Relaxed structures from a DFT study of these cases:
- N on Si's site with added H near the interface of SiO2 on Si(001) (model 2)
- N on Si's site near the interface of SiO2 on Si(001) (model 2)

They can include metastable forms and reference structures, such as a clean host or a free molecule. Learned potentials proposed many of the starting structures, and made any amorphous part.

A periodic cell (H7NO84Si166, charge +1, net moment 1 μB), relaxed in r2SCAN:
258
Lattice="12.1738 0 0 0 12.1738 0 0.0833 -0.0539 29.9199" pbc="T T T"
H 12.091 8.18 0.065
Si 9.035 6.944 0.208
Si 7 10.739 0.548
Si 4.079 5.239 0.664
O 7.818 7.925 0.671
Si 0.9 0.401 0.824
O 8.564 5.567 0.922
H 3.491 1.216 1.124
Si 10.028 3 1.091
O 3.834 6.788 1.068
Si 11.13 7.752 1.095
Si 4.879 1.736 1.228
Si 12.166 4.092 1.217
O 2.008 11.418 1.168
Si 10.872 11.636 1.272
Si 7.286 8.835 1.944
O 2.951 9.093 1.899
Si 6.106 0.028 2.235
Si 8.694 4.583 2.223
Si 1.096 2.329 2.299
Si 4.701 3.743 2.367
Si 3.507 7.641 2.418
Si 9.867 1.143 2.488
Si 12.019 6.062 2.463
Si 10.964 9.647 2.48
Si 2.476 10.554 2.472
Si 6.698 4.261 3.533
Si 5.552 7.996 3.512
Si 9 9.175 3.628
Si 7.874 0.658 3.662
Si 2.922 2.992 3.679
Si 1.761 6.666 3.706
Si 4.313 11.47 3.654
Si 10.23 5.454 3.809
Si 0.606 10.212 3.85
Si 11.605 1.796 3.866
Si 6.096 6.119 4.887
Si 3.639 1.159 4.992
Si 7.234 2.482 5.02
Si 2.355 4.826 5.047
Si 8.452 10.979 5.022
Si 10.909 3.638 5.129
Si 9.609 7.334 5.052
Si 4.891 9.671 5.06
Si 12.186 12.104 5.138
Si 1.195 8.412 5.184
Si 4.258 5.476 6.299
Si 1.866 0.547 6.432
Si 5.402 1.855 6.412
Si 9.065 3.021 6.42
Si 0.555 4.243 6.444
Si 7.813 6.702 6.399
Si 11.479 7.868 6.442
Si 6.664 10.359 6.416
Si 10.303 11.513 6.402
Si 3.053 9.031 6.477
Si 6.056 0.021 7.748
Si 9.69 1.166 7.742
Si 8.437 4.862 7.745
Si 1.168 2.392 7.756
Si 4.77 3.719 7.794
Si 12.08 6.028 7.804
Si 3.63 7.167 7.832
Si 7.246 8.529 7.769
Si 10.918 9.704 7.787
Si 2.461 10.905 7.792
Si 7.89 0.579 9.111
Si 11.539 1.706 9.094
Si 6.646 4.26 9.138
Si 10.254 5.436 9.133
Si 5.432 7.941 9.148
Si 9.085 9.108 9.127
Si 0.631 10.235 9.118
Si 4.244 11.648 9.13
Si 2.847 3.201 9.175
Si 1.764 6.439 9.189
N 2.043 4.73 10.168
Si 10.929 3.566 10.399
Si 3.613 1.323 10.51
Si 7.293 2.401 10.46
Si 6.168 6.149 10.473
Si 9.749 7.313 10.483
Si 1.265 8.402 10.52
Si 4.857 9.812 10.494
Si 8.523 10.946 10.487
Si 0.033 12.072 10.503
H 2.854 5 10.785
Si 0.692 4.267 11.526
Si 9.132 2.963 11.81
Si 11.559 7.945 11.849
Si 6.701 10.38 11.845
Si 1.859 0.551 11.87
Si 5.492 1.812 11.862
Si 7.963 6.751 11.876
Si 3.061 9.178 11.862
Si 10.368 11.497 11.864
Si 4.561 5.583 12.019
Si 1.312 2.505 13.027
Si 0.056 6.05 13.011
Si 8.542 4.829 13.093
Si 9.74 1.144 13.197
Si 4.978 3.646 13.225
Si 3.742 7.394 13.199
Si 7.379 8.623 13.226
Si 11.001 9.729 13.319
Si 2.449 10.94 13.343
Si 6.05 12.142 13.261
Si 11.647 1.859 14.382
Si 10.367 5.42 14.397
Si 1.837 6.735 14.359
Si 3.104 3.059 14.475
Si 7.9 0.528 14.592
Si 6.813 4.262 14.564
Si 5.575 7.999 14.559
Si 9.168 9.18 14.707
Si 4.288 11.506 14.747
Si 0.622 10.357 14.755
Si 2.58 4.991 15.683
Si 11.013 3.616 15.759
Si 6.409 6.209 15.822
Si 9.473 7.112 15.832
Si 3.682 1.298 15.937
Si 7.446 2.434 15.876
Si 12.196 0.188 15.961
Si 1.183 8.351 15.95
Si 4.89 9.601 16.15
Si 8.522 11 16.159
O 7.951 6.628 16.399
Si 0.65 4.487 16.943
Si 4.261 6.041 17.027
Si 11.526 7.288 17.12
Si 10.156 0.295 17.222
Si 5.582 1.992 17.189
Si 9.401 2.621 17.185
Si 1.822 0.92 17.33
Si 3.234 8.225 17.288
O 12.167 5.858 17.593
Si 6.785 9.979 17.562
O 5.334 3.347 18.051
H 2.18 11.943 18.197
O 5.991 0.85 18.258
Si 1.481 3.001 18.51
O 11.356 8.091 18.51
O 9.189 3.407 18.633
Si 4.289 4.405 18.694
O 2.989 8.511 18.888
O 2.914 3.605 19.028
Si 6.03 11.615 19.038
O 9.926 10.172 19.149
O 8.859 7.851 19.412
Si 7.307 8.397 19.362
Si 10.522 11.66 19.384
O 6.274 7.133 19.495
Si 10.266 8.653 19.54
O 4.544 11.342 19.632
O 0.485 2.927 19.782
O 12.087 11.678 19.849
O 4.907 4.935 20.087
Si 8.927 3.234 20.232
O 7.069 11.723 20.279
O 7.911 2.001 20.451
Si 2.937 8.314 20.502
O 9.665 0.09 20.619
H 7.094 9.213 20.578
Si 5.398 6.367 20.651
O 2.343 0.026 20.801
O 1.445 7.881 20.946
Si 8.143 0.502 21.011
O 10.327 2.895 20.959
O 8.257 4.515 20.968
O 4.082 7.261 20.982
O 10.994 8.672 20.969
Si 3.66 11.257 20.982
Si 11.911 2.753 21.2
O 3.229 9.725 21.212
Si 0.767 12.099 21.177
Si 12.2 7.9 21.73
O 0.178 1.308 21.765
O 11.698 6.37 21.812
O 6.326 6.005 21.934
O 4.557 11.697 22.241
O 0.149 3.853 22.288
Si 7.352 4.79 22.303
O 0.655 10.971 22.3
H 7.984 0.409 22.464
O 6.593 3.415 22.734
Si 12.012 5.282 22.953
O 0.12 8.624 23.185
O 8.255 5.216 23.582
Si 12.219 10.201 23.567
O 4.962 1.575 23.733
O 1.15 5.793 23.722
Si 4.593 0.009 23.777
O 10.705 10.739 23.79
O 10.82 5.278 24.026
Si 6.113 2.639 24.079
O 3.135 11.922 24.432
Si 9.426 4.778 24.621
O 5.702 11.405 24.643
O 9.546 3.165 24.743
O 7.326 1.842 24.813
O 8.195 10.635 24.769
O 0.956 10.493 24.88
O 3.232 5.205 25.016
O 5.602 6.348 24.956
O 6.306 8.879 24.957
Si 9.717 11.087 25.025
O 5.492 3.738 25.077
O 9.659 0.528 25.238
Si 1.649 5.395 25.191
Si 8.822 1.903 25.443
Si 6.718 10.389 25.354
Si 4.741 5.088 25.497
Si 2.378 10.979 25.498
O 0.968 3.967 25.602
Si 6.034 7.597 25.884
O 3.304 9.707 25.883
O 9.193 5.452 26.078
O 1.274 6.605 26.207
O 10.292 10.168 26.225
O 2.899 2.446 26.573
O 7.365 7.242 26.729
O 0.436 1.547 26.821
Si 1.362 2.903 26.767
O 4.839 7.898 26.932
O 2.136 11.746 26.898
O 8.733 2.213 27.027
O 6.666 10.531 26.988
O 4.725 5.147 27.116
H 3.609 2.655 27.189
Si 8.265 6.019 27.276
Si 3.715 8.99 27.284
O 12.002 8.493 27.5
Si 1.078 7.425 27.591
Si 11.111 9.864 27.572
Si 0.883 0.222 27.676
O 7.297 4.808 27.776
O 2.41 8.294 27.933
O 11.984 11.202 27.86
O 5.42 2.91 28.098
O 1.111 3.69 28.143
Si 5.761 4.503 28.158
O 5.487 0.285 28.272
O 4.403 10.045 28.321
Si 5.815 10.858 28.356
O 9.261 0.138 28.503
Si 8.85 1.705 28.538
O 9.138 6.591 28.524
O 0.9 6.28 28.744
O 9.985 9.773 28.765
Si 5.846 1.662 29.051
O 1.244 0.733 29.178
O 7.439 1.802 29.319
Si 1.284 4.784 29.294
O 9.856 2.634 29.402
O 5.468 5.121 29.617
Si 9.369 11.077 29.585
O 2.853 4.708 29.756

A periodic cell (H7NO84Si166, charge +1, net moment 1 μB), relaxed in r2SCAN:
258
Lattice="12.1738 0 0 0 12.1738 0 0.0833 -0.0539 29.9199" pbc="T T T"
H 0 8.204 0.076
Si 9.104 6.968 0.206
Si 7.043 10.754 0.541
Si 4.127 5.264 0.672
O 7.891 7.951 0.674
Si 0.955 0.413 0.818
O 8.646 5.596 0.936
H 3.548 1.238 1.138
Si 10.083 3.018 1.092
O 3.895 6.816 1.07
Si 11.202 7.777 1.1
Si 4.934 1.769 1.226
Si 0.046 4.108 1.218
O 2.06 11.43 1.17
Si 10.929 11.652 1.261
O 3.005 9.111 1.912
Si 7.357 8.855 1.952
Si 6.169 0.062 2.218
Si 8.763 4.605 2.232
Si 1.156 2.345 2.295
Si 4.758 3.769 2.373
Si 3.569 7.662 2.426
Si 9.946 1.159 2.487
Si 12.082 6.078 2.466
Si 11.029 9.676 2.486
Si 2.534 10.576 2.478
Si 6.764 4.282 3.528
Si 5.621 8.014 3.508
Si 7.955 0.665 3.637
Si 9.078 9.186 3.648
Si 4.376 11.51 3.629
Si 2.978 3.014 3.682
Si 1.821 6.685 3.711
Si 10.304 5.466 3.826
Si 11.674 1.82 3.876
Si 0.663 10.249 3.868
Si 6.171 6.139 4.887
Si 3.692 1.177 4.99
Si 7.338 2.488 4.984
Si 4.972 9.723 5.02
Si 8.523 11.001 5.026
Si 2.421 4.848 5.054
Si 9.702 7.342 5.085
Si 10.993 3.659 5.155
Si 1.247 8.434 5.182
Si 0.085 12.148 5.173
Si 5.516 1.828 6.339
Si 4.33 5.498 6.294
Si 9.139 3.03 6.425
Si 7.889 6.709 6.407
Si 3.122 9.127 6.4
Si 6.73 10.373 6.41
Si 10.366 11.538 6.416
Si 1.933 0.621 6.487
Si 0.638 4.273 6.478
Si 11.579 7.859 6.505
Si 6.111 0.025 7.744
Si 4.928 3.668 7.692
Si 3.715 7.302 7.726
Si 9.76 1.189 7.767
Si 8.536 4.876 7.755
Si 7.31 8.542 7.762
Si 10.966 9.717 7.794
Si 2.497 10.934 7.793
Si 1.273 2.488 7.859
Si 0.056 6.02 7.907
Si 7.935 0.588 9.116
Si 11.6 1.748 9.14
Si 6.723 4.265 9.118
Si 5.487 7.963 9.125
Si 9.129 9.118 9.13
Si 0.66 10.253 9.125
Si 4.281 11.652 9.125
Si 3.11 3.245 9.185
Si 10.339 5.436 9.171
Si 1.999 6.554 9.206
H 3.929 5.356 9.371
N 3.138 5.088 9.975
Si 3.634 1.305 10.521
Si 7.274 2.389 10.462
Si 10.902 3.555 10.475
Si 6.143 6.133 10.466
Si 9.741 7.306 10.485
Si 1.271 8.425 10.541
Si 4.86 9.807 10.489
Si 8.53 10.942 10.492
Si 0.037 12.077 10.519
Si 4.2 5.455 11.617
Si 9.08 2.938 11.833
Si 6.694 10.368 11.841
Si 1.844 0.565 11.884
Si 5.481 1.777 11.869
Si 0.459 4.2 11.871
Si 7.934 6.736 11.864
Si 11.543 7.919 11.865
Si 3.043 9.203 11.867
Si 10.361 11.488 11.876
Si 3.613 7.28 13.047
Si 4.811 3.656 13.088
Si 8.476 4.815 13.09
Si 9.691 1.115 13.216
Si 1.217 2.42 13.157
Si 12.078 6.059 13.155
Si 7.33 8.592 13.216
Si 10.963 9.706 13.327
Si 6.017 12.112 13.265
Si 2.412 10.944 13.357
Si 1.772 6.715 14.368
Si 5.471 7.897 14.443
Si 11.559 1.78 14.47
Si 3.05 3.028 14.492
Si 6.668 4.278 14.466
Si 10.227 5.407 14.488
Si 7.846 0.501 14.6
Si 9.11 9.153 14.709
Si 4.25 11.486 14.749
Si 0.575 10.34 14.772
Si 2.518 4.968 15.689
Si 7.351 2.451 15.803
Si 10.939 3.588 15.793
Si 6.309 6.184 15.798
Si 9.362 7.1 15.879
Si 12.112 0.128 16.036
Si 3.641 1.271 15.954
Si 1.14 8.333 15.961
Si 4.826 9.522 16.069
Si 8.454 10.968 16.162
O 7.82 6.637 16.419
Si 0.585 4.471 16.956
Si 4.199 6.009 17.03
Si 11.462 7.278 17.124
Si 5.545 1.976 17.178
Si 9.294 2.601 17.176
Si 10.053 0.267 17.261
Si 1.768 0.899 17.343
Si 3.187 8.2 17.282
Si 6.71 9.911 17.52
O 12.1 5.846 17.598
O 5.301 3.302 18.088
O 6.044 0.812 18.184
H 2.153 11.938 18.219
Si 1.437 2.984 18.516
O 11.324 8.1 18.509
O 9.069 3.364 18.631
Si 4.255 4.376 18.703
O 2.994 8.528 18.88
O 2.873 3.585 19.027
Si 5.996 11.587 18.984
O 9.87 10.155 19.182
Si 7.27 8.359 19.335
O 8.827 7.822 19.396
Si 10.452 11.646 19.424
O 6.244 7.09 19.482
Si 10.227 8.635 19.547
O 4.501 11.407 19.59
O 0.457 2.908 19.799
O 12.027 11.671 19.859
O 4.854 4.92 20.1
Si 8.863 3.196 20.238
O 7.05 11.672 20.215
O 7.852 1.966 20.497
Si 2.935 8.335 20.494
H 7.053 9.183 20.546
O 9.612 0.058 20.681
Si 5.366 6.35 20.651
O 2.3 0.029 20.784
O 10.284 2.863 20.927
O 1.434 7.927 20.932
Si 8.072 0.451 21.021
O 8.222 4.493 20.971
O 4.062 7.264 20.98
O 10.958 8.64 20.976
Si 3.64 11.29 20.954
Si 11.862 2.73 21.204
O 3.256 9.746 21.194
Si 0.729 12.088 21.175
Si 12.192 7.897 21.72
O 0.13 1.286 21.777
O 11.732 6.353 21.79
O 6.298 5.995 21.934
O 4.545 11.754 22.2
O 0.087 3.826 22.3
Si 7.334 4.791 22.31
O 0.653 10.948 22.29
H 7.851 0.323 22.462
O 6.586 3.419 22.762
Si 12.012 5.274 22.948
O 0.106 8.608 23.182
O 8.254 5.237 23.572
Si 12.222 10.186 23.564
O 1.168 5.758 23.706
Si 4.595 0.014 23.753
O 4.965 1.579 23.762
O 10.716 10.741 23.793
O 10.821 5.316 24.021
Si 6.116 2.642 24.107
O 3.139 11.907 24.404
Si 9.428 4.801 24.61
O 5.709 11.387 24.592
O 9.547 3.186 24.722
O 7.336 1.849 24.838
O 8.211 10.655 24.767
O 0.971 10.472 24.872
O 3.252 5.232 25.028
O 5.636 6.349 24.971
O 6.338 8.878 24.953
Si 9.732 11.104 25.025
O 5.495 3.741 25.105
O 9.679 0.547 25.225
Si 1.663 5.4 25.186
Si 6.729 10.397 25.335
Si 8.844 1.922 25.439
Si 4.758 5.102 25.514
Si 2.393 10.969 25.481
O 0.992 3.974 25.615
Si 6.065 7.606 25.891
O 3.33 9.708 25.872
O 9.205 5.47 26.071
O 1.276 6.623 26.184
O 10.307 10.194 26.232
O 2.933 2.44 26.552
O 7.393 7.264 26.746
O 0.467 1.557 26.829
Si 1.402 2.906 26.769
O 4.868 7.911 26.934
O 2.158 11.747 26.876
O 8.787 2.238 27.024
O 6.667 10.557 26.968
O 4.745 5.167 27.132
H 3.65 2.651 27.16
Si 8.296 6.038 27.281
Si 3.739 9 27.279
O 12.021 8.504 27.494
Si 1.096 7.434 27.575
Si 11.136 9.879 27.571
Si 0.919 0.227 27.671
O 7.328 4.825 27.777
O 2.43 8.299 27.919
O 12.017 11.211 27.862
O 5.455 2.925 28.088
O 1.185 3.688 28.153
Si 5.793 4.518 28.161
O 5.51 0.299 28.28
O 4.42 10.058 28.317
Si 5.834 10.871 28.349
O 9.307 0.158 28.5
Si 8.895 1.726 28.535
O 9.182 6.602 28.523
O 0.926 6.282 28.724
O 10.017 9.788 28.77
Si 5.883 1.68 29.046
O 1.303 0.732 29.169
O 7.477 1.816 29.304
Si 1.331 4.798 29.293
O 9.895 2.653 29.406
O 5.514 5.131 29.624
Si 9.409 11.099 29.585
O 2.896 4.746 29.768

A periodic cell (H7NO84Si166, charge +2), relaxed in r2SCAN:
258
Lattice="12.1738 0 0 0 12.1738 0 0.0833 -0.0539 29.9199" pbc="T T T"
H 12.105 8.186 0.068
Si 9.039 6.949 0.204
Si 6.999 10.742 0.538
Si 4.078 5.242 0.656
O 7.823 7.931 0.668
Si 0.9 0.403 0.816
O 8.57 5.577 0.928
H 3.491 1.216 1.127
Si 10.031 3.004 1.087
O 3.83 6.789 1.065
Si 11.135 7.758 1.09
Si 4.879 1.738 1.221
Si 12.168 4.097 1.212
O 2.007 11.421 1.167
Si 10.872 11.64 1.267
Si 7.288 8.841 1.936
O 2.95 9.095 1.901
Si 6.108 0.03 2.226
Si 8.696 4.584 2.22
Si 1.095 2.331 2.292
Si 4.7 3.745 2.36
Si 3.507 7.642 2.414
Si 9.87 1.147 2.486
Si 12.019 6.066 2.46
Si 10.965 9.652 2.475
Si 2.477 10.557 2.468
Si 6.697 4.262 3.525
Si 5.553 7.998 3.505
Si 9.002 9.177 3.624
Si 4.315 11.474 3.645
Si 7.875 0.659 3.653
Si 2.922 2.993 3.672
Si 1.76 6.668 3.703
Si 10.233 5.455 3.808
Si 0.606 10.216 3.846
Si 11.608 1.799 3.864
Si 6.096 6.121 4.878
Si 3.638 1.159 4.984
Si 7.235 2.484 5.01
Si 2.353 4.826 5.042
Si 9.609 7.336 5.048
Si 4.891 9.673 5.05
Si 8.452 10.981 5.016
Si 10.912 3.64 5.129
Si 12.186 12.107 5.136
Si 1.194 8.415 5.178
Si 4.259 5.478 6.29
Si 1.869 0.549 6.428
Si 5.404 1.854 6.4
Si 9.065 3.018 6.412
Si 0.559 4.246 6.446
Si 7.811 6.702 6.391
Si 11.479 7.871 6.438
Si 6.662 10.362 6.407
Si 10.302 11.513 6.397
Si 3.053 9.036 6.468
Si 6.057 0.023 7.74
Si 9.694 1.169 7.737
Si 8.442 4.862 7.735
Si 1.174 2.394 7.756
Si 4.774 3.719 7.78
Si 12.085 6.034 7.804
Si 3.631 7.17 7.819
Si 7.246 8.531 7.758
Si 10.915 9.705 7.784
Si 2.459 10.906 7.787
Si 7.894 0.575 9.102
Si 11.543 1.706 9.092
Si 6.657 4.238 9.125
Si 10.257 5.432 9.128
Si 5.425 7.963 9.136
Si 9.079 9.11 9.122
Si 0.626 10.239 9.111
Si 4.243 11.653 9.12
Si 2.861 3.197 9.173
Si 1.77 6.452 9.189
N 2.07 4.739 10.194
Si 10.937 3.567 10.397
Si 6.154 6.143 10.431
Si 3.614 1.319 10.511
Si 7.306 2.395 10.458
Si 9.728 7.306 10.47
Si 1.244 8.406 10.519
Si 4.851 9.822 10.49
Si 8.522 10.947 10.485
Si 0.031 12.073 10.503
H 2.862 5.004 10.796
Si 0.695 4.267 11.538
Si 9.144 2.958 11.81
Si 3.044 9.197 11.85
Si 6.696 10.385 11.84
Si 1.857 0.553 11.87
Si 5.503 1.803 11.85
Si 7.953 6.746 11.905
Si 11.537 7.941 11.855
Si 10.366 11.496 11.863
Si 4.757 5.655 12.169
Si 1.309 2.501 13.036
Si 0.049 6.051 13.016
Si 8.546 4.818 13.098
Si 9.742 1.14 13.202
Si 4.98 3.619 13.237
Si 3.714 7.426 13.204
Si 7.374 8.633 13.227
Si 10.993 9.729 13.321
Si 2.441 10.945 13.348
Si 6.048 12.142 13.266
Si 11.645 1.852 14.391
Si 10.37 5.416 14.409
Si 1.827 6.724 14.377
Si 3.093 3.061 14.491
Si 7.902 0.518 14.593
Si 6.832 4.263 14.58
Si 5.584 8 14.567
Si 9.167 9.179 14.717
Si 4.282 11.506 14.748
Si 0.614 10.357 14.76
Si 2.584 4.991 15.7
Si 11.013 3.61 15.767
Si 6.407 6.206 15.838
Si 9.47 7.11 15.838
Si 3.678 1.292 15.946
Si 7.444 2.418 15.88
Si 12.188 0.184 15.973
Si 1.181 8.353 15.957
Si 4.877 9.604 16.16
Si 8.514 10.996 16.168
O 7.948 6.623 16.407
Si 0.648 4.481 16.957
Si 4.261 6.042 17.043
Si 11.525 7.285 17.127
Si 10.147 0.29 17.235
Si 5.58 1.986 17.194
Si 9.399 2.621 17.193
Si 1.815 0.915 17.34
Si 3.228 8.225 17.302
O 12.166 5.856 17.595
Si 6.782 9.968 17.567
O 5.344 3.349 18.045
H 2.185 11.933 18.197
O 5.992 0.84 18.251
Si 1.484 2.994 18.525
O 11.352 8.095 18.507
O 9.176 3.412 18.629
Si 4.298 4.396 18.705
O 2.987 8.512 18.895
O 2.924 3.592 19.023
Si 6.02 11.609 19.042
O 9.916 10.166 19.149
O 8.858 7.84 19.404
Si 7.306 8.385 19.371
Si 10.51 11.652 19.401
O 6.266 7.128 19.496
Si 10.261 8.648 19.545
O 4.533 11.34 19.624
O 0.494 2.929 19.797
O 12.077 11.676 19.848
O 4.912 4.927 20.094
Si 8.921 3.228 20.234
O 7.064 11.713 20.275
O 7.904 1.992 20.436
Si 2.935 8.313 20.514
O 9.652 0.077 20.633
H 7.099 9.207 20.582
Si 5.397 6.362 20.661
O 2.334 0.014 20.792
O 10.325 2.873 20.939
O 1.439 7.89 20.946
Si 8.13 0.498 21.016
O 8.259 4.508 20.973
O 4.075 7.248 20.981
O 10.988 8.664 20.971
Si 3.657 11.257 20.984
Si 11.905 2.744 21.209
O 3.244 9.721 21.219
Si 0.761 12.089 21.18
Si 12.196 7.895 21.736
O 0.174 1.298 21.767
O 11.703 6.361 21.805
O 6.331 6.004 21.936
O 4.556 11.715 22.231
O 0.126 3.843 22.3
Si 7.355 4.787 22.311
O 0.65 10.953 22.293
H 7.96 0.414 22.466
O 6.595 3.413 22.736
Si 12.009 5.28 22.958
O 0.111 8.616 23.19
O 8.258 5.22 23.585
Si 12.215 10.194 23.57
O 4.962 1.578 23.74
O 1.157 5.786 23.714
Si 4.591 0.014 23.775
O 10.704 10.738 23.788
O 10.821 5.293 24.032
Si 6.115 2.64 24.085
O 3.131 11.92 24.422
Si 9.429 4.781 24.625
O 5.699 11.401 24.633
O 9.55 3.167 24.735
O 7.331 1.842 24.815
O 8.195 10.644 24.765
O 0.956 10.489 24.877
O 3.234 5.204 25.018
O 5.603 6.351 24.952
O 6.314 8.879 24.954
Si 9.717 11.09 25.024
O 5.498 3.742 25.08
O 9.666 0.532 25.235
Si 1.65 5.394 25.188
Si 6.718 10.391 25.348
Si 8.829 1.906 25.439
Si 4.743 5.092 25.497
Si 2.379 10.979 25.493
O 0.967 3.968 25.6
Si 6.037 7.599 25.881
O 3.307 9.709 25.878
O 9.195 5.449 26.083
O 1.271 6.606 26.2
O 10.289 10.172 26.225
O 2.895 2.443 26.574
O 7.365 7.24 26.731
O 0.432 1.548 26.819
Si 1.358 2.902 26.763
O 4.842 7.902 26.929
O 2.135 11.747 26.892
O 8.742 2.219 27.023
O 6.663 10.537 26.983
O 4.73 5.155 27.116
H 3.607 2.661 27.185
Si 8.266 6.02 27.276
Si 3.716 8.991 27.279
O 12 8.494 27.498
Si 1.078 7.427 27.583
Si 11.111 9.865 27.569
Si 0.882 0.223 27.67
O 7.302 4.808 27.783
O 2.409 8.294 27.927
O 11.985 11.202 27.861
O 5.417 2.915 28.096
O 1.104 3.689 28.141
Si 5.764 4.508 28.157
O 5.483 0.288 28.27
O 4.4 10.046 28.319
Si 5.81 10.861 28.347
O 9.262 0.141 28.5
Si 8.852 1.709 28.533
O 9.142 6.593 28.523
O 0.9 6.283 28.74
O 9.988 9.774 28.767
Si 5.847 1.666 29.044
O 1.246 0.734 29.173
O 7.439 1.804 29.313
Si 1.284 4.786 29.285
O 9.857 2.634 29.403
O 5.47 5.124 29.617
Si 9.369 11.079 29.578
O 2.852 4.708 29.751
